DFT results

Task: estimate the MS1 result for orthorhombic Fe$_2$Pd$_6$Au [Fmmm].
Answer: density of states within about 0.4 eV of the Fermi level 0.666 states/eV per atom, spin polarisation near the Fermi level -44.97 % and largest spin moment on one atom 3.397 μB

Q: What does HSEsol give for Ni incorporated on the Pd sublattice ($\mathrm{Ni_{Pd}}$) (site 1 of 3) in rhombohedral Pd$_3$CuSe$_6$ [R3] (on 1 of 12 sublattice sites)?
A: The density of states within about 0.4 eV of the Fermi level is 0.304 states/eV per atom.

Task: estimate the vdW-DF-cx result for Y2Ir4CuP3 [P-4m2].
Answer: density of states within about 0.4 eV of the Fermi level 0.364 states/eV per atom

Q: What does DFT-PBEsol give for Pd6CuGa5 [P2/m]?
A: The density of states within about 0.4 eV of the Fermi level is 0.406 states/eV per atom.

Q: What does WC give for Ag incorporated on the Au sublattice ($\mathrm{Ag_{Au}}$) (next to 5 Au, 4 Sc and 1 V) in tetragonal ScVAu$_4$ [P4/mmm] (on 1 of 16 sublattice sites)?
A: The density of states within about 0.4 eV of the Fermi level is 0.618 states/eV per atom, the spin polarisation near the Fermi level is 45.90 %, the net spin moment of the cell is 7.156 μB and the largest spin moment on one atom is 1.981 μB.

Q: What does LAK give for hexagonal BaNi$_2$Si [P6$_3$/mmc]?
A: The density of states within about 0.4 eV of the Fermi level is 0.643 states/eV per atom.

Q: What does DFT-r2SCAN give for rhombohedral Co$_3$Cu$_4$ [R3]?
A: The density of states within about 0.4 eV of the Fermi level is 0.635 states/eV per atom, the spin polarisation near the Fermi level is -56.79 % and the largest spin moment on one atom is 1.867 μB.

Task: estimate the DFT-r2SCAN result for a neutral vacancy on the Fe sublattice ($\mathrm{V_{Fe}}$) (14-fold site) in hexagonal ZrFe$_3$Ge$_2$ [P6$_3$/mmc] (simulation box of 36 atoms).
Answer: density of states within about 0.4 eV of the Fermi level 0.638 states/eV per atom, spin polarisation near the Fermi level -9.94 % and largest spin moment on one atom 2.859 μB

Q: What does vdW-DF3-opt1 give for tetragonal Cr$_8$Sn [I4/mmm]?
A: The density of states within about 0.4 eV of the Fermi level is 0.800 states/eV per atom.

Q: What does DFT-HSE06 give for Pb substituting for W in WAl12 [Im-3] (1 in 4)?
A: The density of states within about 0.4 eV of the Fermi level is 0.253 states/eV per atom.

Task: estimate the DFT-PBEsol result for a neutral Sr vacancy (site 2 of 2) in Sr2IrNi [R3m] (28-atom cell).
Answer: density of states within about 0.4 eV of the Fermi level 1.190 states/eV per atom, spin polarisation near the Fermi level -10.61 %, net spin moment of the cell 1.948 μB and largest spin moment on one atom 0.200 μB

Task: estimate the optB88-vdW result for a neutral vacancy on the Zr sublattice ($\mathrm{V_{Zr}}$) in monoclinic ScHf$_2$ZrN$_4$ [P2/m] (simulation box of 32 atoms).
Answer: density of states within about 0.4 eV of the Fermi level 0.236 states/eV per atom